Calculations on Li3ErY2Se6 (C2/m) with HSE06 hybrid DFT (remark: 4f levels left out) yield a calculated bandgap energy of 2.41 eV. Calculations on CsHgIBr2 (P21/m) with HSE06 hybrid DFT yield a calculated bandgap energy of 3.17 eV. Calculations on Rh2PdSn (I4/mmm) with r2SCAN meta-GGA yield a calculated bandgap energy of 0.00 eV. Calculations on Ca3Ce2HfN6 (C2/m) with HSE06 hybrid DFT yield a calculated bandgap energy of 2.24 eV. Calculations on KCdCl2F (P21/m) with HSE06 hybrid DFT yield a calculated bandgap energy of 5.12 eV. Calculations on Rb3Ag2HP4O14 (P-1) with HSE06 hybrid DFT yield a calculated bandgap energy of 2.44 eV. With r2SCAN+rVV10, we obtain for Ba3AgBi6Se13 (P21/m) a calculated bandgap energy of 0.00 eV. Calculations on bismuth tellurium bromide (P63mc) with HSE06 hybrid DFT yield a calculated bandgap energy of 1.69 eV. As measured, BiTeBr (rhombohedral) has a band gap of 0.62 eV. With HSE06 hybrid DFT, we obtain for RbLiTlCl3 (P21/m) a calculated bandgap energy of 4.74 eV. Calculations on La2CoCu (P21/m) with r2SCAN meta-GGA yield a calculated bandgap energy of 0.00 eV. With HSE06 hybrid DFT, we obtain for FrSbS2 (C2/c) a calculated bandgap energy of 2.60 eV. Calculations on MgCr2S4 (Fd-3m) with HSE06 hybrid DFT yield a calculated bandgap energy of 2.40 eV. With HSE06 hybrid DFT, we obtain for Bi3SiO7 (P63) a calculated bandgap energy of 0.00 eV. Calculations on InCr(BF4)2 (C2/m) with r2SCAN+U yield a calculated bandgap energy of 0.00 eV. Calculations on LuWO4Cl (C2/m) with HSE06 hybrid DFT yield a calculated bandgap energy of 4.52 eV. With HSE06 hybrid DFT, we obtain for beta-neptunium(III) bromide a calculated bandgap energy of 3.01 eV. Calculations on In2SiTe6 (C2/c) with HSE06 hybrid DFT yield a calculated bandgap energy of 1.23 eV. With GW (G0W0 from r2SCAN), we obtain for Sr2Bi2O5 (Pnma) a calculated bandgap energy of 3.98 eV. With r2SCAN meta-GGA, we obtain for ScIr2In (P4/mmm) a calculated bandgap energy of 0.00 eV. Calculations on CsCdAuSe2 (Cmme) with HSE06 hybrid DFT yield a calculated bandgap energy of 2.74 eV. Calculations on Sr2Co2O5 (C2) with r2SCAN+U yield a calculated bandgap energy of 2.11 eV. With HSE06 hybrid DFT, we obtain for neodymium sulphate (C2/c) (remark: 4f levels left out) a calculated bandgap energy of 7.31 eV. With HSE06 hybrid DFT, we obtain for ordered Rh2ZnSn0.5Ge0.5 (P4/mmm) a calculated bandgap energy of 0.00 eV. With HSE06 hybrid DFT, we obtain for C7H8KNO3 (P21/c) a calculated bandgap energy of 4.19 eV. With HSE06 hybrid DFT, we obtain for Pu2HfH6 (Immm) a calculated bandgap energy of 0.00 eV. Calculations on Sc6Sn2Sb (P-62m) with r2SCAN meta-GGA yield a calculated bandgap energy of 0.00 eV. With HSE06 hybrid DFT, we obtain for CrIrCl6 (C2) a calculated bandgap energy of 2.86 eV. With HSE06 hybrid DFT, we obtain for Fe3GeC (C2/c) a calculated bandgap energy of 0.00 eV. With HSE06 hybrid DFT, we obtain for Gd2CBr2 (P-3m1) a calculated bandgap energy of 0.97 eV. Calculations on MgTiF5 (C2/c) with HSE06 hybrid DFT yield a calculated bandgap energy of 3.56 eV. With r2SCAN meta-GGA, we obtain for Sc2Fe5C4 (Fmmm) a calculated bandgap energy of 0.00 eV. Calculations on C16H14N4O3S (P-1) with HSE06 hybrid DFT yield a calculated bandgap energy of 2.35 eV.